Computed values

| formula | space group | system | functional | remark | result |
|---|---|---|---|---|---|
| NaLiZn3Te4 | F-43m | (2,2) superlattice | DFT (LDA) | - | mass density 5.128 g cm⁻³; average nearest-neighbor distance 2.635 Å; unit-cell edge length a 12.40 Å; average distance between Na and its 4 nearest neighbours 2.773 Å; average distance between Li and its 4 nearest neighbours 2.597 Å |
| ZrVRe | Imma | - | DFT-PBEsol | - | mass density 11.01 g cm⁻³; average nearest-neighbor distance 2.742 Å; unit-cell edge length a 5.198 Å; b-axis lattice constant 5.202 Å; length of lattice vector c 7.329 Å; average distance between Zr and its 16 nearest neighbours 3.079 Å |
| ScHgInC2 | P-4m2 | - | DFT-PBE | - | mass density 7.202 g cm⁻³; average nearest-neighbor distance 2.420 Å; unit-cell edge length a 3.961 Å; length of lattice vector c 5.649 Å; average distance between Hg and its 10 nearest neighbours 2.687 Å |
| ZrSnS2Se2 | P3m1 | - | rev-vdW-DF2 | - | mass density 4.857 g cm⁻³; average nearest-neighbor distance 2.650 Å; unit-cell edge length a 3.753 Å; length of lattice vector c 12.11 Å; average distance between Zr and its 6 nearest neighbours 2.587 Å |
| ZnCdHg4S2Te4 | P3m1 | (1,1) superlattice | DFT-PBE | - | mass density 6.720 g cm⁻³; average nearest-neighbor distance 2.705 Å; unit-cell edge length a 4.480 Å; length of lattice vector c 22.10 Å; average distance between Cd and its 4 nearest neighbours 2.720 Å; average distance between Zn and its 4 nearest neighbours 2.645 Å |
| ZrHfTiPdSi4 | Pm | 1 + 1 superlattice | DFT-PBEsol | - | mass density 7.089 g cm⁻³; average nearest-neighbor distance 2.521 Å; unit-cell edge length a 5.164 Å; b-axis lattice constant 3.761 Å; length of lattice vector c 6.483 Å; cell angle beta (conventional cell) 93.81 degrees |
| ordered Ba0.5Sr0.5PtAs | P-6m2 | (2,2) superlattice | DFT (LDA) | - | mass density 8.914 g cm⁻³; average nearest-neighbor distance 2.743 Å; unit-cell edge length a 4.241 Å; length of lattice vector c 18.29 Å; average distance between Sr and its 12 nearest neighbours 3.283 Å; average distance between Ba and its 12 nearest neighbours 3.419 Å |
| LiTi2O3 | P-3m1 | - | DFT-PBE | - | mass density 4.384 g cm⁻³; average nearest-neighbor distance 2.104 Å; unit-cell edge length a 3.009 Å; length of lattice vector c 7.277 Å; average distance between Li and its 6 nearest neighbours 2.177 Å |
| InAl2N3 | Imm2 | - | DFT-PBE | - | mass density 4.783 g cm⁻³; average nearest-neighbor distance 1.942 Å; unit-cell edge length a 3.239 Å; b-axis lattice constant 9.793 Å; length of lattice vector c 4.615 Å; average distance between Al and its 4 nearest neighbours 1.916 Å |
| ordered Rb0.25Na0.25Li0.5Se | P-6m2 | (3,3) superlattice | DFT-PBEsol | - | mass density 3.629 g cm⁻³; average nearest-neighbor distance 2.775 Å; unit-cell edge length a 4.831 Å; length of lattice vector c 29.76 Å; average distance between Na and its 6 nearest neighbours 3.050 Å; average distance between Rb and its 6 nearest neighbours 3.063 Å |
| BaNiPdAs2 | P2/m | (2,2) superlattice | DFT-PBEsol | - | mass density 7.343 g cm⁻³; average nearest-neighbor distance 2.591 Å; unit-cell edge length a 4.284 Å; b-axis lattice constant 4.230 Å; length of lattice vector c 22.57 Å; cell angle beta (conventional cell) 90.23 degrees |
| TiCrN2 | P4/nmm | 4 + 4 superlattice | DFT-PBEsol | not the ground state | mass density 5.979 g cm⁻³; average nearest-neighbor distance 2.029 Å; unit-cell edge length a 2.934 Å; length of lattice vector c 16.50 Å; average distance between Ti and its 6 nearest neighbours 2.087 Å; average distance between Cr and its 6 nearest neighbours 2.056 Å |
| ordered Mg0.5Zn0.5SiS3 | P1 | (2,2) superlattice | DFT-PBEsol | - | mass density 2.639 g cm⁻³; average nearest-neighbor distance 2.149 Å; unit-cell edge length a 6.234 Å; b-axis lattice constant 6.495 Å; length of lattice vector c 12.15 Å; average distance between Zn and its 4 nearest neighbours 2.348 Å |
| Ti2TaCrC2 | P6_3/mmc | - | DFT-PBEsol | - | mass density 8.007 g cm⁻³; average nearest-neighbor distance 2.221 Å; unit-cell edge length a 3.041 Å; length of lattice vector c 18.26 Å; average distance between Cr and its 12 nearest neighbours 2.881 Å |
| ordered AlP0.5Sb0.5 | R3m | - | DFT-PBE | - | mass density 3.395 g cm⁻³; average nearest-neighbor distance 2.468 Å; unit-cell edge length a 4.142 Å; length of lattice vector c 20.42 Å; average distance between Al and its 4 nearest neighbours 2.546 Å |
| CaZrIr4 | Pmma | (2,2) superlattice | DFT-PBEsol | - | mass density 14.59 g cm⁻³; average nearest-neighbor distance 2.706 Å; unit-cell edge length a 5.229 Å; b-axis lattice constant 5.336 Å; length of lattice vector c 7.344 Å; average distance between Ca and its 16 nearest neighbours 3.146 Å |
| ordered Ti2Al0.5In0.5N | P-3m1 | (2,2) superlattice | DFT-r2SCAN | - | mass density 5.466 g cm⁻³; average nearest-neighbor distance 2.291 Å; unit-cell edge length a 3.024 Å; length of lattice vector c 27.71 Å; average distance between In and its 12 nearest neighbours 2.999 Å; average distance between Al and its 12 nearest neighbours 2.926 Å |
| NbWAl10 | P312 | (1,1) superlattice | DFT-PBEsol | - | mass density 4.848 g cm⁻³; average nearest-neighbor distance 2.754 Å; unit-cell edge length a 4.926 Å; length of lattice vector c 8.908 Å; average distance between W and its 12 nearest neighbours 2.793 Å; average distance between Nb and its 12 nearest neighbours 2.815 Å |
| Pt2NiPdSi4 | Pm | (1,1) superlattice | DFT-PBE | - | mass density 9.541 g cm⁻³; average nearest-neighbor distance 2.392 Å; unit-cell edge length a 5.508 Å; b-axis lattice constant 3.534 Å; length of lattice vector c 5.969 Å; cell angle beta (conventional cell) 90.26 degrees |
| PdPtBiSn | P-6m2 | (2,2) superlattice | DFT-PBE | - | mass density 11.80 g cm⁻³; average nearest-neighbor distance 2.789 Å; unit-cell edge length a 4.262 Å; length of lattice vector c 11.26 Å; average distance between Pd and its 8 nearest neighbours 2.832 Å; average distance between Pt and its 8 nearest neighbours 2.827 Å |
| ordered W0.5Mo0.5SeTe | P3m1 | - | PBE+D3(BJ) | - | mass density 8.771 g cm⁻³; average nearest-neighbor distance 2.599 Å; unit-cell edge length a 3.387 Å; length of lattice vector c 13.21 Å; average distance between Se and its 3 nearest neighbours 2.541 Å |
| ordered Sn0.5Ge0.5S0.25Se0.5Te0.25 | Pm | (2,2) superlattice | rev-vdW-DF2 | - | mass density 5.508 g cm⁻³; average nearest-neighbor distance 2.664 Å; unit-cell edge length a 4.645 Å; b-axis lattice constant 4.040 Å; length of lattice vector c 11.25 Å; cell angle beta (conventional cell) 90.54 degrees |
| Mg3In3SiGe | Pm | (1,1) superlattice | DFT-PBE | - | mass density 4.614 g cm⁻³; average nearest-neighbor distance 2.796 Å; unit-cell edge length a 6.737 Å; b-axis lattice constant 4.296 Å; length of lattice vector c 6.769 Å; cell angle beta (conventional cell) 107.8 degrees |
| Fe2CuNi | P4/mmm | - | DFT-PBE | - | mass density 8.339 g cm⁻³; average nearest-neighbor distance 2.518 Å; unit-cell edge length a 2.522 Å; length of lattice vector c 7.322 Å; average distance between Cu and its 12 nearest neighbours 2.571 Å |